First-principles data

| Compound | Symmetry | System | Method | Remark | Minimum atomic pair distance r$_{min}$ [Å] |
|---|---|---|---|---|---|
| Cu$_{2}$ZrTe$_{3}$ | C2/m | - | r2SCAN meta-GGA | - | 2.578 |
| MgSnFeF$_{6}$ | C2 | - | HSE06 hybrid DFT | - | 1.970 |
| Ca$_{2}$GaAl$_{2}$ | C2/m | - | r2SCAN meta-GGA | - | 2.641 |
| Zr2NiGe2 | C2/m | - | r2SCAN meta-GGA | - | 2.312 |
| V$_{2}$TaNb$_{2}$C$_{5}$ | C2/m | - | r2SCAN meta-GGA | - | 2.075 |
| Ca$_{2}$MoO$_{5}$ | C2 | - | HSE06 hybrid DFT | - | 1.749 |
| Rh$_{5}$Cu | C2/m | - | r2SCAN meta-GGA | - | 2.654 |
| Cu$_{2}$ZrSSeTe | C2/m | - | HSE06 hybrid DFT | - | 2.368 |
| BaSnCuSe$_{3}$ | P2$_{1}$/m | - | r2SCAN meta-GGA | - | 2.424 |
| double perovskite Sr$_{2}$InReO$_{6}$ | - | - | HSE06 hybrid DFT | - | 1.934 |
| V$_{5}$Mo | C2/m | - | r2SCAN meta-GGA | - | 2.566 |
| VCr8 | I4/mmm | (100) surface, 17.0 Å film | r2SCAN meta-GGA | doubtful: a missing or small moment may come from starting with too little spin, or none | 2.231 |
| Cr$_{2}$ZrS$_{4}$ | C2/m | - | DFT (PBEsol) | - | 2.336 |
| HfNbCoSi$_{2}$ | C2/m | - | r2SCAN meta-GGA | - | 2.214 |
| La$_{6}$GeTe$_{3}$S$_{2}$ | C2/m | - | r2SCAN meta-GGA | - | 2.992 |
| Pd$_{8}$SbSe$_{2}$ | C2/m | - | r2SCAN meta-GGA | - | 2.471 |
| Ag$_{2}$SbF$_{8}$ | C2/m | - | r2SCAN meta-GGA | - | 1.896 |
| NbMo$_{2}$Al$_{8}$ | C2/m | - | r2SCAN meta-GGA | - | 2.580 |
| La$_{6}$PtSe$_{5}$ | C2/m | - | r2SCAN meta-GGA | - | 2.972 |
| Ni5As | C2/m | - | r2SCAN meta-GGA | - | 2.279 |
| Pd$_{3}$AsSe | C2/m | - | r2SCAN meta-GGA | - | 2.390 |
| ZnInGeAs3 | Cm | - | r2SCAN meta-GGA | - | 2.414 |
| IrBiSe | P2$_{1}$/c | - | r2SCAN meta-GGA | - | 2.526 |
| AuCu$_{2}$NiSn$_{2}$ | C2/m | - | r2SCAN meta-GGA | - | 2.479 |